First-principles data

With r2SCAN on HSE06 geometries, we obtain for the fluorine interstitial in alpha-quartz silicon dioxide (space group P3221, trigonal) (charge 0, spin 1/2, about C1 symmetry, nucleus: Si with 4 O at 1.60 to 1.68 Å, 1.68 Å from the atom with the most spin) a Voronoi spin population of the atom of -0.007 electrons.
Calculations on an O atom (bonded to 1 Ga and 3 Zn; 2.95 Å from the defect) at interstitial H (charge +1; as a hydroxyl; nearest metals Ga at 2.5 Å, Zn at 2.7 Å, In at 2.9 Å, Ga at 3.0 Å and In at 3.0 Å) in amorphous InGaZnO4 of low density (5.24 g/cm³) with LAK on r2SCAN geometries (remark: such values missed their lab check; a learned potential made the glass) yield a C_Q(¹⁷O) of -3.26 MHz.
Calculations on the TiN/o-Hf0.5Zr0.5O2/TiN stack in short circuit ((001)-oriented Pca2_1 film, Ti-terminated (111) electrodes) (8 cation planes thick, ordered alloy, rock-salt TiN strained to fit the film, abrupt single-domain model, polarization counted from cubic fluorite, with 1 O removed for each outermost cation at its top interface) with PBEsol with a finer k-mesh on r2SCAN+rVV10 geometries (remark: not checked against measurements; an energy is sensitive to spin) yield an energy difference between the two polarisation directions (upward minus downward) of 0.04 J m⁻².
Calculations on a C atom (in C5H5; bonded to H and 2 C, and to Ti of the surface; one of 2 alike) of the adsorbed product of the step RuCp2 → Ru(C5H5)* + C5H5* on bare TiN(100) (coverage 0.86 per nm²) with PBEsol ΔSCF on r2SCAN+rVV10 geometries (remark: not checked against measurements; the product may have lower forms) yield a ΔBE(C 1s) vs. C bonded to H, 2 C and Ru in RuCp2(g) after adding Φ of the adsorbate-free surface of -2.90 eV.